Simulation summary

According to r²SCAN, a Ga atom (bonded to 4 O; 2.50 Å from the defect) at interstitial H (charge -1; as a hydroxyl; nearest metals In at 2.5 Å, Ga at 2.5 Å, Ga at 2.6 Å, Zn at 2.6 Å and In at 3.1 Å) in low-density amorphous InGaZnO4 (5.53 g/cm³) (remark: not checked against measurements; a learned potential made the glass; metals trap two of the electrons, and in HSE06 such forms are almost never as stable as charge +1; includes a lasting rearrangement of the glass; without the cell's charged background, about 0.2 eV higher per unit of positive charge; with the core hole its sign may differ) has a Ga 1s binding energy shift in the initial-state approximation, relative to the Ga mean in the pristine film of 0.22 eV and an initial-state Ga 1s core-level binding energy shift relative to the same atom in the defect-free structure of 0.52 eV.

According to r²SCAN, a Ga atom (bonded to 4 O; 3.69 Å from the defect) at interstitial H (charge -1; as H on metal; nearest metals Ga at 1.6 Å, Ga at 2.1 Å, Ga at 2.8 Å, Ga at 2.8 Å and Ga at 3.5 Å) in amorphous Ga2O3 (a-Ga2O3) (remark: not checked against measurements; a learned potential made the glass; usually not the lowest form at this charge; without the cell's charged background, about 0.2 eV higher per unit of positive charge; with the core hole its sign may differ) has a Ga 1s binding energy shift in the initial-state approximation, relative to the Ga mean in the pristine film of -0.10 eV and an initial-state Ga 1s core-level binding energy shift relative to the same atom in the defect-free structure of 0.21 eV.